Calculated properties

When one NO molecule in organosilicate glass (SiCOH) with one methyl group to each Si (modelled as Si22C22O33H66) (at one cell's bottleneck, centred 1.57 Å from the nearest atom of the undisturbed glass, closest contact N to H 2.27 Å) is calculated with r2SCAN+rVV10 (remark: not checked against measurements; the glass is a bond-switching model; the search can miss sites where the gas takes an electron or reacts; what the saddle joins is unconfirmed; the top is approximate, as no saddle converged), the permeation barrier (highest point on the lowest-barrier path through the glass, relative to the free gas) is 0.27 eV, the diffusion energy barrier ΔE_diff (top of the easiest pathway through the glass, with the lowest-energy site as zero) is 0.51 eV and the zero-point vibrational energy correction to the permeation barrier height is 0.04 eV.

We ran PBEsol on a gold adatom on niobium (110) (remark: the same calculation in r2SCAN+rVV10 missed its lab check on barriers) and found that its lowest hopping diffusion barrier is 0.355 eV.

When vacancy-mediated Os diffusion in zirconium monocarbide (ZrC) (Fm3̄m) (occupying the C lattice site, associated with a missing C atom) is calculated with r2SCAN, the Q_Bader(Os), lowest-energy state is -1.66 e, the magnetic moment of the osmium atom in the minimum-energy configuration is 0 μB, the ΔV_rel (ground state) is 17.2 Å³, the shortest Os-Zr distance in the lowest-energy state is 2.40 Å and the shortest Os-C distance in the lowest-energy state is 2.77 Å.

We ran r2SCAN+rVV10 on a gain peak (mostly the C-O stretch of O bonded to C and Ir) in the infrared difference spectrum (after less before, reacting groups only, field normal to the surface, 20 cm-1 line width) of the step Si-H* + Ir(acac)3 → Si-Ir(acac)2* + Hacac on Si(100)-(2×1), with one H on each dimer atom (1.2 nm² cell) (remark: the product may have lower forms) and found that its wave number (harmonic) is 1567 cm-1.

We ran DD-RSH-CAM on a Rh-for-Ga substitution (RhGa) in ordered Ga₀.₂₅Al₀.₇₅P (P4̄3m) (alloy with ordered site occupancies) and found that its emission FWHM at room temperature for electron capture in charge state 0 is 0.31 eV.

We ran r2SCAN on the P_Si–H complex near the interface between SiO₂ and the polar faces of 4H-SiC (distance from interface 1 0.8 Å, within 4H-SiC, (0001) Si-face in contact with SiO₂) (remark: one site in one model; not checked against measurements) and found that its H binding energy, interstitial reference 7.0 Å into the 4H-SiC (positive = bound), p-type limit with E_F at the 4H-SiC VBM is 1.65 eV and its hydrogen binding energy (> 0 if bound) relative to the interstitial 7.0 Å within 4H-SiC, E_F at mid-gap of 4H-SiC is 2.54 eV.

We ran r2SCAN on In on N's site in Nb2N (P-31m) (the lowest of the inequivalent sites, rich limits set by the pure elements or spontaneous vacancies, ignoring other compounds) (remark: not checked against measurements) and found that its solution energy of In under Nb-rich conditions, relative to bulk In is 6.17 eV and its solution energy of In under N-rich conditions, relative to bulk In is 9.32 eV.

We ran LAK + defect scattering theory on off-center N on Si's site in Ru₂Si (Pnma) (remark: not checked against measurements) and found that its Tr(Δρ_0)/(3c) (c → 0) is 30.1 μΩ cm per at.%.

We ran r2SCAN on an O atom (bonded to 2 In, 1 Ga and 1 Zn; 3.59 Å from the defect) (the higher in coupling of 2 such) at an O vacancy holding two H (charge +2; as one H on metal and a hydroxyl; the missing O was bonded to 1 In and 2 Ga; nearest metals Ga at 1.9 Å, In at 2.1 Å, Ga at 2.5 Å, In at 3.1 Å and Ga at 3.5 Å) in amorphous InGaZnO_x (In/Ga/Zn molar ratio 2/3/1) (remark: such values missed their lab check; a learned potential made the glass; the sign means little, as η is near 1) and found that its nuclear quadrupole coupling constant C_Q of ¹⁷O is -2.68 MHz and its EFG tensor asymmetry is 0.91.

When the F-43m phase of BAs with Ge-for-As substitution at 3.12% of the As positions (doping level 1.1×10²¹ cm⁻³) (neutral dopants arranged periodically, fixed undoped r2SCAN cell, without spin-orbit interaction) is calculated with r2SCAN (remark: not checked against measurements), the doped-to-undoped band velocity ratio at the Fermi surface, corrected for supercell band folding is 0.99, the Bloch character of the unfolded band at the Fermi energy is 94 %, the relative Ge weight in the band's Fermi-surface states is 5.1 % and the band weight on replaced host atom (undoped, at FS) is 1.7 %.

When C on O's site next to Ga on Hf's site in HfZrO4 (Pc) (polar orthorhombic phase, Hf and Zr in alternate (001) planes, charge 0, spin 1/2, on the O site with 2 Hf and 1 Zr at a mean 2.11 Å, about C1 symmetry, nucleus: Hf with 7 O at 2.09 to 2.29 Å, 3.06 Å from the atom with the most spin) is calculated with PBEsol on HSE06 geometries (remark: this charge is never the stable one; the isotropic part lacks core polarization), the isotropic hyperfine coupling constant of ¹⁷⁷Hf is 26.5 MHz and the dipolar ¹⁷⁷Hf hyperfine coupling constant T (A∥ = a_iso + 2T) is 1.42 MHz.

We ran PBEsol on an adsorbed zinc cluster of 2 atoms on clean RuO₂(110) (most stable flat-lying geometry) (remark: the slab's magnetism may be an artefact) and found that its minimum intra-cluster Zn-Zn bond length is 2.50 Å, its shortest adsorbate–O(surface) distance is 1.86 Å, its cluster net charge from Bader analysis is 1.34 e, its m_s of the cluster (Hirshfeld, net) is 0.0 μB and its adhesion energy relative to the free cluster frozen in its supported geometry (positive = bound) is 3.56 eV.

We ran r2SCAN+rVV10 on the band of the Ru-C stretch of CH bonded to two C and Ru (the lower in wavenumber of 2 such; one mode per cell) at the reacting site before the step O-H* + O-Ru(EtCp)* → (O)2Ru* + EtCpH (earlier: Ru(EtCp)(dmpd) binds at O-H and loses dmpd as Hdmpd; dmpd = 2,4-dimethylpentadienyl) on amorphous SiO₂ with 4.1 OH/nm² (simulation cell of 1.5 nm²) (remark: one small patch, and a learned potential made the glass) and found that its mean internuclear distance r of the bonds taking part in the stretch is 2.117 Å, its Cartesian interatomic force constant along the bond is 8.7 eV/Å² and its assigned motion's contribution to the vibrational band is 56 %.

When the reactant complex of the gas-phase ligand exchange Rh(Me-amd)(CO)2 + SiH2Cl2 → RhCl(CO)2 + SiH2ClN(C(CH3)(NCH3))(CH3) (singlet; Me-amd: N,N'-dimethylacetamidinate) is calculated with ωB97X-D3(BJ), the entropy minus the summed entropies of the isolated reactants, all at 1 bar and 298 K is -167.8 J/(mol K) and the Hirshfeld fragment charge (first reactant) is 0.12 e.

We ran r2SCAN on an In atom (with a share of the trapped electrons; neighbours O at 2.15, 2.20, 2.25 and 2.29 Å; nearest metal In at 2.90 Å; 2.04 Å from the defect) at an O vacancy holding one H (charge -1; as H on metal; the missing O was bonded to 4 In; nearest metals In at 1.6 Å, In at 2.0 Å, In at 2.3 Å, In at 2.7 Å and In at 3.8 Å) in amorphous InGaZnO_x (In/Ga/Zn molar ratio 4/1/1) (remark: not checked against measurements; a learned potential made the glass; it may ionize in a larger cell; metals trap two of the electrons, and in HSE06 such forms are almost never as stable as charge +1; without the cell's charged background, about 0.2 eV higher per unit of positive charge; with the core hole its sign may differ) and found that its initial-state contribution to the In 1s binding energy shift from the average over In atoms in the defect-free film is 0.32 eV and its initial-state contribution to the In 1s binding energy shift, referenced to the same atom with no defect present is 0.24 eV.

We ran harmonic transition-state theory on rev-vdW-DF2 on the reaction AlH3F* + RuF4* → RuHF4* + AlH2F* on Al/Ru-terminated RuAl(110) (remark: this method missed its lab check on barriers; the path may rise further; only an estimate, as no saddle converged; further bonds break past the saddle) and found that its log10 of the site-normalized forward rate constant in s⁻¹ at unit coverages, 200 °C is 9.8, its log10 of the site-normalized forward rate constant in s⁻¹ at unit coverages, 300 °C is 10.4, its log10 of the site-normalized forward rate constant in s⁻¹ at unit coverages, 400 °C is 10.8 and its base-10 logarithm of the per-site reverse rate constant in s⁻¹ at 300 °C and unit coverages is 7.7.